Computed values

Q: What does HSE06+D3(BJ) give for a sheet of SbTeBr (P3m1) (1 layer) (remark: doubtful)?
A: The ionization energy is 6.71 eV.

Task: estimate the HSE result for a thin (010)-oriented layer of Fe<sub>2</sub>C (diiron carbide) (thickness ~10 Å, Cr replacing the outermost Fe atoms).
Answer: magnetic moment 1.54 μB per atom

Q: What does r²SCAN give for ordered GeHf<sub>0.5</sub>Ti<sub>0.5</sub>O<sub>3</sub> (11-20) (R3m) (11.2 Å slab)?
A: The ionization energy is 4.46 eV.

Task: estimate the GGA-PBEsol result for iron at the copper position in a sheet of Cu<sub>2</sub>CrS<sub>4</sub> (copper chromium sulfide) (1 out of 8).
Answer: electron affinity 5.16 eV

Task: estimate the r²SCAN result for Zr<sub>3</sub>Pt<sub>3</sub>ZnAl<sub>2</sub> intermetallic (Amm2).
Answer: density of states within about 0.2 eV of the Fermi level 0.463 states/eV per atom

Q: What does LDA give for VMo<sub>2</sub>B<sub>2</sub> (vanadium molybdenum boride) (P4/mbm)?
A: The density of states within about 0.2 eV of the Fermi level is 0.521 states/eV per atom.

Q: What does optB88-vdW give for a neutral Ti vacancy in Ca2TiIr3 (P63/mmc) (36-atom cell)?
A: The density of states within about 0.4 eV of the Fermi level is 0.690 states/eV per atom.

Q: What does HSE give for the (110) face of Mg<sub>2</sub>Sc<sub>2</sub>Co intermetallic (I4/mmm) (8.8 Å slab) (remark: doubtful: it includes the strain energy of another functional's geometry)?
A: The surface energy is 1.27 J/m².

Q: What does vdW-DF-cx give for a neutral Pd-on-Hf antisite in HfPd4In3 (I4/mmm) (32-atom cell, from the pure elements) (remark: doubtful: it includes the strain energy of another functional's geometry)?
A: The formation energy is 1.17 eV.

Task: estimate the HSE result for BaPbHgO<sub>2</sub>Br<sub>2</sub> (010) (Cm) (10.3 Å slab).
Answer: mean distance to the nearest neighbour 2.437 Å, distance between the film's outermost nuclei 9.420 Å and shortest distance between two atoms 1.970 Å

Task: estimate the HSE result for a (100) film of BaSrAu4 (about 7 Å thick ({11-20} on the underlying hexagonal axes), with Ni for the outermost Au).
Answer: calculated band gap 0.00 eV

Q: What does r²SCAN+D3(BJ) give for a neutral gallium vacancy defect (site 3 of 4) in ordered GaTe<sub>0.25</sub>Se<sub>0.75</sub> (Pmn2<sub>1</sub>) (vs. pure elements, 32 atoms/cell) (remark: doubtful)?
A: The formation energy is 2.48 eV.

Task: estimate the LDA result for silver at the palladium position in B20 PdAl (1 out of 16).
Answer: density of states within about 0.4 eV of the Fermi level 0.223 states/eV per atom

Task: estimate the HSE result for Pt<sub>2</sub>Au<sub>3</sub> intermetallic (R-3m).
Answer: density of states within about 0.2 eV of the Fermi level 0.358 states/eV per atom

Q: What does r²SCAN give for manganese at the tellurium position in paratellurite (tellurium dioxide) (1 out of 16)?
A: The calculated widest gap near the Fermi level is 1.728 eV and the calculated gap between filled and empty levels is 1.728 eV.
In experiments on undoped TeO2 (α, P41212), the optical gap is 3.75 eV.

Q: What does HSE give for a two-dimensional (2D) nanosheet of 2H-tungsten ditelluride (2-layer)?
A: The ionization energy is 4.97 eV.

Task: estimate the r²SCAN result for the (100) face of YPtAg<sub>2</sub> intermetallic (I4/mmm) (6.0 Å slab).
Answer: surface energy 1.50 J/m²

Task: estimate the MVS result for the (010) face of TiTaNi<sub>2</sub>Si<sub>2</sub> (titanium tantalum nickel silicide) (Amm2) (3.9 Å slab).
Answer: work function 4.60 eV

Task: estimate the r²SCAN result for Ti substituting for Sb in Cu3SbS4 (Pmn21) (1 in 4).
Answer: density of states within about 0.4 eV of the Fermi level 0.359 states/eV per atom

Q: What does HSE give for the (010) surface of PdAu2Sn4 (C2/m) (10.4 Å film) (remark: doubtful: it includes the strain energy of another functional's geometry)?
A: The surface energy is 0.82 J/m².

Q: What does r²SCAN give for the (110) surface of Ir5CuAl4 (P4/mmm) (8.4 Å film)?
A: The work function is 5.12 eV.

Q: What does MS1 give for a neutral arsenic vacancy defect (site 1 of 2) in ordered GaP<sub>0.375</sub>As<sub>0.375</sub>Sb<sub>0.25</sub> (Amm2) (vs. pure elements, 32 atoms/cell) (remark: doubtful: it includes the strain energy of another functional's geometry)?
A: The formation energy is 2.79 eV.

Q: What does HSEsol give for ordered Rb<sub>0.5</sub>Li<sub>0.5</sub>Cl (100) (Cmcm) (6.1 Å slab)?
A: The ionization energy is 7.01 eV.

Q: What does PBEsol+DMFT give for a neutral carbon vacancy defect in CrNbCN (P4/mmm) (supercell of 32 atoms)?
A: The largest lasting moment of a d shell in the paramagnet is 2.409 μB and the largest instantaneous moment of a d shell is 2.839 μB.

Q: What does GGA-PBEsol give for lead at the platinum position (site 1 of 2) in D024 TiPt<sub>3</sub> (P6<sub>3</sub>/mmc) (1 out of 24)?
A: The density of states within about 0.4 eV of the Fermi level is 0.663 states/eV per atom.

Task: estimate the MS-PBEl result for the (100) face of Ti<sub>2</sub>Pt intermetallic (I4/mmm) (6.3 Å slab).
Answer: density of states within about 0.2 eV of the Fermi level 0.930 states/eV per atom

Q: What does GGA-PBEsol give for zinc at the aluminum position in Al<sub>2</sub>CS (P-4m2) (1 out of 16) (remark: doubtful)?
A: The substitution energy is 2.40 eV.

Q: What does r²SCAN give for the (110) face of MnCu<sub>2</sub>In intermetallic (Fm-3m) (4.3 Å slab)?
A: The work function is 4.38 eV.

Q: What does GGA-PBEsol give for a neutral scandium vacancy defect (next to 2 C, 1 P and 3 Se) in Sc<sub>6</sub>C<sub>2</sub>PSe<sub>3</sub> (P-1) (supercell of 36 atoms)?
A: The density of states within about 0.4 eV of the Fermi level is 0.156 states/eV per atom.

Q: What does LDA give for Na<sub>2</sub>GeSe<sub>3</sub> (P2<sub>1</sub>/c) (remark: doubtful: it includes the strain energy of another functional's geometry)?
A: The formation energy is -0.71 eV per atom.

Q: What does HSE give for the (001) face of CaCo<sub>4</sub>In<sub>6</sub> intermetallic (I-42m) (4.8 Å slab)?
A: The calculated band gap is 0.00 eV.

Q: What does r²SCAN give for titanium at the hafnium position in Be<sub>17</sub>Hf<sub>2</sub> intermetallic (R-3m) (1 out of 4)?
A: The density of states within about 0.4 eV of the Fermi level is 0.158 states/eV per atom.